First-principles data

Crystal  Space group  Case  observed  Functional  Result
cubic InAs  F-43m, no. 216  uniaxially strained by +1% along [111]  unstrained InAs (F-43m): density = 5.67 g/cm³; unstrained InAs (cubic, F-43m): a = 6.058 Å  PBEsol  lattice constant a 6.099 Å; density 5.557 g/cm³; mean distance to the nearest neighbour 2.638 Å; shortest distance from As to its first shell of neighbours 2.638 Å; longest distance from As to its first shell of neighbours 2.648 Å; mean transverse strain -0.246 %
ZnTe  P63/mmc, no. 194  -  -  PBE  lattice constant a 4.076 Å; lattice constant c 6.692 Å; mean distance from the Zn site to its 8 nearest neighbours 3.002 Å